{"formula": "Al₆InP₇", "sg": "R3m", "case": "+2% uniaxial strain along [11-20]", "xc": "HSE06", "average transverse strain [%]": -0.507}
{"formula": "B₃AlN₄", "sg": "Amm2", "xc": "PBEsol+D3", "average volume per atom [Å³ per atom]": 7.0}
{"formula": "SrSc2HfO6", "sg": "R-3", "xc": "LDA", "remark": "doubtful: it includes the strain energy of another functional's geometry", "enthalpy of formation [eV atom⁻¹]": -3.69}
{"formula": "SnTiSe₂Te₂", "sg": "P2/m", "xc": "rVV10", "calculated energy gap [eV]": 0.00}
{"formula": "ScCu2Zn", "sg": "P4/mmm", "xc": "RPA@r²SCAN", "enthalpy of formation [eV atom⁻¹]": -0.18}
{"formula": "Cu₃AsS₄", "sg": "P4̄3m", "xc": "PBEsol", "electronic DOS in a window of about ±0.2 eV centered on the Fermi energy [states/eV per atom]": 0.308}
{"formula": "Co₂FeB", "sg": "Pnma", "xc": "PBEsol+DMFT", "maximum long-time d-shell magnetic moment in the paramagnetic phase [μ_B]": 1.563, "maximum short-time (τ = 0) d-shell moment [μ_B]": 2.232, "quasiparticle mass enhancement": 2.471}
{"formula": "Sc6Zn5Al", "sg": "Cmmm", "xc": "r2SCAN", "unit-cell edge length a [Å]": 4.718, "length of lattice vector b [Å]": 14.18, "lattice parameter c [Å]": 6.701, "ρ [g cm⁻³]": 4.620, "mean nearest-neighbour distance [Å]": 2.876}
{"formula": "NiAs-type BaO", "case": "-2.4% biaxial strain in the (11-20) plane, other dimensions held", "experimental value": "unstrained BaO (Fm-3m): refractive index = 1.9 (at 589 nm)", "xc": "evGW0@r²SCAN", "photon energy at which the absorption coefficient reaches 10 μm⁻¹ [eV]": 5.140, "reflectivity R(λ = 589 nm) [%]": 11.79, "RI at 589 nm": 2.046, "extinction coefficient k at 589 nm": 0.000, "RI at 193 nm": 2.554, "extinction coefficient k at 193 nm": 0.857}
{"formula": "Cu₄PbCaO₆", "sg": "P2₁/m", "xc": "r²SCAN0", "remark": "doubtful: the k-points may have missed a band edge, or a crossing of bands", "calculated smallest direct gap [eV]": 0.780}
{"formula": "Pd₃Ni₂Pt₄", "sg": "Immm", "xc": "LDA", "net spin moment [Bohr magnetons per atom]": 0.34}
{"formula": "orthorhombic-I HfO₂", "case": "+3% shear strain between [001] and [010]", "xc": "r2SCAN", "m_h* (harmonic average over directions) [m₀]": 2.142, "elastic strain energy [meV per atom]": 4.382, "shear component of the stress tensor [GPa]": 4.285}
{"formula": "Al₆SbAs₅", "sg": "R3", "xc": "HLE17", "electron band mass [m₀]": 0.16}
{"formula": "L10 PtFe", "case": "at 2 GPa", "xc": "WC", "orbital part of the moment on the most strongly magnetic element [μ_B]": 0.079}
{"formula": "Ni₅Ir", "sg": "P6̄2m", "case": "at 4 GPa", "xc": "HSEsol", "remark": "doubtful", "average volume per atom [Å³ per atom]": 11.2}
{"formula": "Al₂MgSe₄", "sg": "R3̄m", "xc": "rev-vdW-DF2", "enthalpy of formation [eV atom⁻¹]": -0.99}
{"formula": "Ti₂MoNbO₈", "sg": "C222", "case": "-4.5% biaxial strain in the (001) plane", "xc": "PBEsol", "spin polarisation near the Fermi level [%]": 10.36, "maximum local spin moment [μ_B]": 1.233}
{"formula": "AlNi₆Fe₅", "sg": "Immm", "case": "+1.5% uniaxial strain along [001], other dimensions held", "xc": "PBEsol", "electronic DOS in a window of about ±0.4 eV centered on the Fermi energy [states/eV per atom]": 0.797, "spin polarisation near the Fermi level [%]": -36.55, "maximum local spin moment [μ_B]": 2.684, "elastic strain energy [meV per atom]": 1.897, "axial stress under uniaxial loading (tensile positive) [GPa]": 3.764}
{"formula": "CoIr₄Ru₃", "sg": "Amm2", "xc": "MVS", "electronic DOS in a window of about ±0.2 eV centered on the Fermi energy [states/eV per atom]": 1.073}
{"formula": "TiFeLaBaO₆", "sg": "I4̄", "xc": "HSE06", "remark": "not the ground state", "net spin moment [Bohr magnetons per atom]": 0.50}
{"formula": "BeZn2Se2Te", "sg": "P3m1", "case": "+1.5% biaxial strain in the (10-10) plane", "xc": "PET-OMAD-S+D3(BJ) (machine-learned potential)", "average volume per atom [Å³ per atom]": 21.9}
{"formula": "MoVZrN₃", "sg": "I4mm", "xc": "r2SCAN", "remark": "doubtful: a missing or small moment may come from starting with too little spin, or none", "ρ [g cm⁻³]": 7.290, "mean nearest-neighbour distance [Å]": 2.071, "unit-cell edge length a [Å]": 3.061, "lattice parameter c [Å]": 13.62, "mean V-site bond distance (CN = 6) [Å]": 2.252}
{"formula": "AlCa₃NSb₂", "sg": "Immm", "xc": "MS1", "electronic DOS in a window of about ±0.2 eV centered on the Fermi energy [states/eV per atom]": 0.123}
{"formula": "Pt₇Zr", "sg": "Fm3̄m", "case": "-1.5% uniaxial strain along [111]", "xc": "r2SCAN", "electronic DOS in a window of about ±0.2 eV centered on the Fermi energy [states/eV per atom]": 0.949, "elastic strain energy [meV per atom]": 2.750, "axial stress under uniaxial loading (tensile positive) [GPa]": -3.844}